Calculated properties

Calculations on an O atom (bonded to 1 In, 1 Ga and 1 Zn at 1.84 to 2.13 Å) (the lower in coupling of 2 such) in a-InGaZnO4 cooled at a rate of 270 × 10¹² K/s (defect-free, quenched sample 5) with r2SCAN with semicore states (remark: such values missed their lab check; a learned potential made the glass) yield a quadrupole coupling C_Q of ¹⁷O of 4.97 MHz. With r2SCAN with semicore states, we obtain for an O atom (bonded to 1 In, 1 Ga and 1 Zn at 1.81 to 2.08 Å) in amorphous In-Ga-Zn-O (In:Ga:Zn = 1:3:2) (defect-free, quenched sample 7) (remark: such values missed their lab check; a learned potential made the glass) a quadrupole coupling C_Q of ¹⁷O of 4.29 MHz. Calculations on an O atom (bonded to 2 In and 1 Ga at 1.86 to 2.13 Å) in amorphous In-Ga-Zn-O (In:Ga:Zn = 4:2:3) (defect-free, quenched sample 5) with HSE06 on r2SCAN geometries (remark: such values missed their lab check; a learned potential made the glass) yield a quadrupole coupling C_Q of ¹⁷O of 5.18 MHz.